Computed values

PBEsol run on amorphous Ru54Al36N10, melt-quenched (remark: a learned potential made the glass) finished: N–N distance of closest approach = 2.55 angstrom, shortest N–Al distance = 1.84 angstrom, shortest N–Ru distance = 1.90 angstrom, Al–Al distance of closest approach = 2.47 angstrom, shortest Al–Ru distance = 2.35 angstrom, Ru–Ru distance of closest approach = 2.35 angstrom
PBEsol run on ZrSi2 (space group Cmcm, orthorhombic), N atoms randomly occupying interstitial sites, concentration of 5.9 per 100 host sites (remark: the interstitials may not be on their most stable site) finished: closest N···N contact = 3.64 angstrom, shortest N–Zr distance = 2.12 angstrom, shortest N–Si distance = 1.74 angstrom, closest Zr···Zr contact = 3.38 angstrom, shortest Zr–Si distance = 2.60 angstrom, closest Si···Si contact = 2.36 angstrom